Simulation summary

[transition-state theory on optB88-vdW//r2SCAN+rVV10] bare (100) face of TiN, reaction [C6H5N]H* + NiCp2 → [C6H5N]Ni(C5H5)* + CpH (NiCp2 = bis(cyclopentadienyl)nickel) at a full inhibitor layer of aniline (bound by aniline → C6H6N* + ½ H2; 4.5 per nm²), less one molecule per cell,, lateral cell area 1.78 nm², under 10 Pa of gas (remark: not checked against measurements; a spectator ligand has slipped on or left its metal; with estimated vibrations): log10 of the net rate per site in s⁻¹, ignoring competing reactions (150 °C) = -24.4, log10 of the net rate per site in s⁻¹, ignoring competing reactions (250 °C) = -19.7, log10 of the net rate per site in s⁻¹, ignoring competing reactions (350 °C) = -16.5
[r2SCAN+rVV10] bare (0001) face of ruthenium, RuO4 adsorbed on a full inhibitor layer of diethyl sulfide (bound by Et2S → C2H5S* + C2H5*; 2.5 per nm²), less one molecule per cell,, supercell area of 1.57 nm² (remark: not checked against measurements; a structure isn't fully relaxed): molecular adsorption energy (negative if bound) = -4.64 eV
[transition-state theory on HSE06-D3(BJ)//r2SCAN+rVV10] amorphous SiO2 surface with an OH density of 4.1 nm⁻², reaction [C8H17O3P]H* + HfCl4 → [C8H17O3P]HfCl3* + HCl at a full inhibitor layer of octylphosphonic acid (bound by OctPO3H2 + OH* → PC8H18O3* + H2O; 4.1 per nm²), less one molecule per cell,, lateral cell area 1.45 nm², under 10 Pa of gas (remark: not checked against measurements; a higher saddle may lie on the way; from a constrained structure, not a true saddle; one patch of a glass that a learned potential made; the products lie above the transition state; the reference layer relaxed to a lower form; the separated products may be too high; the slab has a lower form; with estimated vibrations): log10 of the net rate per site in s⁻¹, ignoring competing reactions (150 °C) = 2.4, log10 of the net rate per site in s⁻¹, ignoring competing reactions (250 °C) = 1.9, log10 of the net rate per site in s⁻¹, ignoring competing reactions (350 °C) = 1.6
[transition-state theory on ωB97M-V//r2SCAN+rVV10] amorphous HfO2 surface with an OH density of 6.7 nm⁻², reaction O-H* + HfCl4 → O-HfCl3* + HCl at a full inhibitor layer of pinacolborane (bound by HBpin + H* → BC6H12O2* + H2; 3.3 per nm²), less one molecule per cell,, lateral cell area 1.19 nm², under 10 Pa of gas (remark: not checked against measurements; from a constrained structure, not a true saddle; one patch of a glass that a learned potential made; the rate leaves out the wait in a deeper state, so may be far too fast; the top may be a constrained point on the way into the layer; with estimated vibrations): log10 of the net rate per site in s⁻¹, ignoring competing reactions (150 °C) = 4.2, log10 of the net rate per site in s⁻¹, ignoring competing reactions (250 °C) = 4.1, log10 of the net rate per site in s⁻¹, ignoring competing reactions (350 °C) = 4.1